solid Pt(C9H5F5NO)2 (C9H5F5NO has SMILES [O-]C(=Cc1ccccn1)C(F)(F)C(F)(F)F), molecular crystal, space group P21/c, 2 formula units per primitive cell, hypothetical packing copied from the Pd analogue; rev-vdW-DF2 (remark: this method missed its lab check on differences between like compounds); zero-point energy contribution to the sublimation enthalpy -3.3 kJ/mol
solid Gd(thd)3(bipy), molecular crystal, space group P-1, 2 formula units per primitive cell, hypothetical packing copied from the Dy analogue; rev-vdW-DF2 (remark: this method missed its lab check on differences between like compounds); zero-point energy contribution to the sublimation enthalpy -5.7 kJ/mol
solid-state Fe2(CO)6(Se2), molecular crystal, space group P-1, 2 formula units per primitive cell; rev-vdW-DF2 (remark: this method missed its lab check on differences between like compounds); zero-point energy contribution to the sublimation enthalpy -2.8 kJ/mol
solid Cu(C10H12NO)2 (C10H12NO has SMILES CC(C)N=c1cccccc1[O-]), molecular crystal, space group P41212, 4 formula units per primitive cell; rev-vdW-DF2 (remark: this method missed its lab check on differences between like compounds); zero-point energy contribution to the sublimation enthalpy -3.8 kJ/mol
solid Cr(C13H15)2 (C13H15 has SMILES CC(C)(C)[c-]1ccc2ccccc21), molecular crystal, space group P21/c, 2 formula units per primitive cell; rev-vdW-DF2 (remark: this method missed its lab check on differences between like compounds); zero-point energy contribution to the sublimation enthalpy -2.7 kJ/mol
solid Mo(C5H5)(allyl)(CO)2, molecular crystal, space group P21/c, 8 formula units per primitive cell, hypothetical packing copied from the Cr analogue, an ordered model of a disordered crystal; rev-vdW-DF2 (remark: this method missed its lab check on differences between like compounds); zero-point energy contribution to the sublimation enthalpy -3.4 kJ/mol
sublimation 1/2 Ga2(C3H7S)6(s) → GaC9H21S3(g) (C3H7S has SMILES CC(C)[S-]), molecular crystal, space group P-1, 1 formula unit per primitive cell, hypothetical packing copied from the Al analogue, an ordered model of a disordered crystal; rev-vdW-DF2 (remark: this method missed its lab check on differences between like compounds); zero-point energy contribution to the sublimation enthalpy -3.0 kJ/mol
solid Mn(C3HF4)(CO)5 (C3HF4 has SMILES FC(F)=[C-]C(F)F), molecular crystal, space group P21/c, 4 formula units per primitive cell; rev-vdW-DF2 (remark: this method missed its lab check on differences between like compounds); zero-point energy contribution to the sublimation enthalpy -3.7 kJ/mol